DFT results

RbK2CeCl6 [P21/c, No. 14] | r2SCAN+U | net moment: 0.10 μB/atom
RbPaSe2 [R-3m, No. 166] | r2SCAN+rVV10 | volume: 30.5 Å³/atom
CrTeSe4 [C2/m, No. 12] | r2SCAN+rVV10 | energy of formation: -0.34 eV/atom
Mn2Si(P2O7)2 [C2/c, No. 15] | r2SCAN+U | mean spins with what they induce (Mn): 5 μB
La4CoGe [C2/c, No. 15] | DFT-r2SCAN | volume: 29.5 Å³/atom
TmRh3C [Pm-3m, No. 221] | DFT-r2SCAN | volume: 14.0 Å³/atom
Y6P2Te3Se [C2/m, No. 12] | r2SCAN+rVV10 | interband ε2 (3 eV): 4.5 | interband ε2 (5 eV): 9.3
LaPd3Ge [Cmcm, No. 63] | DFT-r2SCAN | field gradient Vzz (La): 1.59 ×10²¹ V/m² | field gradient's asymmetry (La): 0.26 | quadrupole coupling size (La): 7.92 MHz | highest NQR line (La): 1.69 MHz | field gradient Vzz (Ge): -3.43 ×10²¹ V/m² | field gradient's asymmetry (Ge): 0.80
BaNd2FeS5 [I4/mcm, No. 140] | DFT-r2SCAN | hole mass (in the ab plane): 4.5 m_e | hole mass (along c): 2.8 m_e
CsMn2GeI8 [C2/m, No. 12] | r2SCAN+U+rVV10 | mean Bader basin volume (Cs): 41.5 Å³ | mean Bader basin volume (Mn): 16.5 Å³ | mean Bader basin volume (Ge): 17.3 Å³ | mean Bader basin volume (I): 48.3 Å³
Li2SiAs2 [Ibam, No. 72] | DFT-r2SCAN | mean Bader basin volume (Li): 4.2 Å³ | mean Bader basin volume (Si): 13.8 Å³ | mean Bader basin volume (As): 39.0 Å³
Sc6Co5Rh [Cmmm, No. 65] | DFT-r2SCAN | electrons per atom (filled shells, Sc 3d): 2.0 | band centre from the Fermi level (filled shells, Sc 3d): -1.87 eV | electrons per atom (filled shells, Co 3d): 7.9 | band centre from the Fermi level (filled shells, Co 3d): -1.77 eV | electrons per atom (filled shells, Rh 4d): 8.4 | band centre from the Fermi level (filled shells, Rh 4d): -2.77 eV